silicon on the hafnium site near the interface of o-Hf<sub>0.5</sub>Zr<sub>0.5</sub>O<sub>2</sub>(100) on a-SiO<sub>2</sub>, site 4.5 Å deep in the orthorhombic Hf<sub>0.5</sub>Zr<sub>0.5</sub>O<sub>2</sub> layer from interface 1, bound to 7 O atoms by HSE06 (remark: one site in one model; a metastable level; this method missed its lab check) -> Franck–Condon level for the -2 → -1 charge change, measured up from the VBM of orthorhombic Hf<sub>0.5</sub>Zr<sub>0.5</sub>O<sub>2</sub> 3.25 eV, Franck-Condon relaxation energy in charge state -1 after the vertical transition from -2 1.59 eV, mass-weighted distortion ΔQ (-1/-2) 3.7 amu^½ Å